First-principles data

Within r2SCAN meta-GGA, a Ge dangling bond (backed by two O and one Ge) with P in place of the Ge near the interface of GeO2 on Ge(001) (model 2) (1.2 Å into the amorphous GeO2 from interface 1) (remark: one site in one model; one charge is only metastable; the defect moves or rebonds away from this site; its depth differs with its charge; the same calculation in HSE06 missed its lab check) is found to have a (+2/0) charge transition level above the Ge VBM of -0.09 eV and a (+1/0) charge transition level above the Ge VBM of -0.29 eV.